We ran hybrid DFT (HSE06) on a thin film exposing the (010) face of MoNiRu (about 8 Å thick (on the ordered crystal's own axes), with Ir for the outermost Ni) and found that its work function Φ is 5.16 eV.
We ran DFT (PBEsol) on LaRhNiP2 [P4/nmm] and found that its compression modulus is 161 GPa.
When the (100) AlCu₅Zn₂ surface [I4/mmm] (7.4 Å film) is calculated with hybrid DFT (HSE06) (remark: doubtful: it includes the strain energy of another functional's geometry), the surface formation energy is 1.39 J/m^2.
We ran DFT (r2SCAN) on PbTe₄Zn₂ [Fmm2] and found that its volume per atom is 32.6 Å^3/atom.